Task: estimate the DFT (PBEsol) result for the (10-11) surface of Mg4YCu2 (R-3m) (8.1 Å film).
Answer: work function Φ 3.6 eV

Task: estimate the HSE06 hybrid DFT result for the (0 0 1) W3GaAl3Ge2 surface (#5) (20.0 Å thick film).
Answer: work function Φ 4.4 eV

Task: estimate the r2SCAN meta-GGA result for the (10-10) Ti6BP2 surface (#189) (16.9 Å thick film).
Answer: work function Φ 3.8 eV

Task: estimate the vdW-DF3-opt1 result for a thin (010)-oriented layer of Co2Ge3 (~10 Å thick, outermost Ge replaced by Al).
Answer: work function Φ 4.6 eV